We ran PBEsol on Al2TeS2 [Cc] and found that its bulk modulus B is 37 GPa.

We ran PBEsol on NbTiZnIn [P4mm] and found that its bulk modulus B is 133 GPa.

We ran PBEsol on MgLaCuGa [F-43m] and found that its bulk modulus B is 65 GPa.

When CoNiGe4 [R-3m] is calculated with MACE-MPA-0 (machine-learned potential), the bulk modulus B is 124 GPa.

We ran r2SCAN on RhAsS [P2_13] and found that its bulk modulus B is 155 GPa.

When Li2ZrP2 [P-3m1] is calculated with PET-OMat-S (machine-learned potential), the bulk modulus B is 66 GPa.

When Rb2NaInI2Cl2 [P2/m] is calculated with PBEsol, the bulk modulus B is 15 GPa.

We ran PET-OMAD-S (machine-learned potential) on BePbSb2 [I-42d] and found that its bulk modulus B is 46 GPa.

We ran HISS+SOC on Ba2Ag2SeTeBr2 [P4mm] and found that its bulk modulus B is 33 GPa.

When Nb2Ni3Co [R-3m] is calculated with MACE-MPA-0 (machine-learned potential), the bulk modulus B is 220 GPa.

When CaPbCdO2Cl2 [Cm] is calculated with PBEsol, the bulk modulus B is 44 GPa.

When CsH2As [C2] is calculated with LDA, the bulk modulus B is 19 GPa.

We ran EAM (force field) on Ti3CuAl2 [P2/m] and found that its bulk modulus B is 100 GPa.

We ran PBEsol on Cs2AgBr [R3m] and found that its bulk modulus B is 9 GPa.

We ran SevenNet-l3i5 (machine-learned potential) on SiGeSe4O12 [P-1] and found that its bulk modulus B is 40 GPa.

We ran PBEsol on Mg2ZrCu4Ge [P4/mmm] and found that its bulk modulus B is 99 GPa.

We ran EAM (force field) on Pt5Cu4 [I4/mmm] and found that its bulk modulus B is 206 GPa.

When Ag2Cu2Al5In3 [Fmm2] is calculated with HSE06, the bulk modulus B is 72 GPa.

When In7As3Sb4 [R3m] is calculated with PET-MAD-S 1.6+D3(BJ) (machine-learned potential), the bulk modulus B is 49 GPa.

We ran PBEsol on TiTa2Ge6 [C222] and found that its bulk modulus B is 155 GPa.

We ran PET-MAD-S 1.6 (machine-learned potential) on V2AuCu [P4mm] and found that its bulk modulus B is 171 GPa.

We ran HSE06 on Ba2Co2OSe2F2 [I4/mmm] and found that its bulk modulus B is 67 GPa.

When Ba4AsBr5 [Immm] is calculated with PET-OMat-S (machine-learned potential), the bulk modulus B is 18 GPa.

We ran MACE-MPA-0 (machine-learned potential) on CsLaSe2O8 [P-3m1] and found that its bulk modulus B is 25 GPa.